Compound & Space group & Functional & Remark & Piezoelectric strain coefficient (d34) [pC/N] & Piezoelectric strain coefficient (d36) [pC/N] \\
\hline
Ba$_{2}$FNbO$_{9}$P$_{2}$ & P2$_{1}$ & DFT (r2SCAN) & signs depend on the cell's orientation & 0.8 & 0.8 \\